Si–O bond cleavage in Si(OH)3-OB(OH)2 (a borosilicate glass cluster model) by OH⁻ in aqueous solution, 3 added explicit waters, c(etchant) = 1 mol/L, along the associative path by ωB97M-V/SMD//B3LYP-D4 (remark: this method missed its lab check) -> electronic energy ΔE of the prereaction complex referenced to the free reactants -103.3 kJ mol⁻¹, electronic energy change from the isolated reactants to the first TS (silicon–oxygen bond formation and hydrogen transfer) -42.9 kJ mol⁻¹, E_elec rel. to isolated reactants (INT, adduct) -88.7 kJ mol⁻¹, electronic energy change from the isolated reactants to transition state 2 (Si-O bond dissociation) -68.1 kJ mol⁻¹, electronic energy ΔE of the product complex referenced to the free reactants -96.7 kJ mol⁻¹
aqueous cleavage of the Si-N bond of Si(NH2)3-N(SiH3)2 (a cluster model of silicon nitride) by acetic acid, 3 added explicit waters, c(etchant) = 1 mol/L, along the associative path by ωB97M-V/SMD//B3LYP-D4 (remark: this method missed its lab check) -> electronic energy ΔE of the prereaction complex referenced to the free reactants -50.2 kJ mol⁻¹, TS1 electronic energy relative to the free reactants (Si-O bond forms) -17.0 kJ mol⁻¹, relative electronic energy of the first intermediate (adduct, separated reactants = 0) -58.1 kJ mol⁻¹, electronic energy ΔE of the second TS (transfer of 3 H) measured from the separated reactants -12.4 kJ mol⁻¹, electronic energy change on forming the second intermediate (an adduct) from the isolated reactants -124.1 kJ mol⁻¹, electronic energy of transition state 3, where the silicon–oxygen bond forms, relative to infinitely separated reactants -76.5 kJ mol⁻¹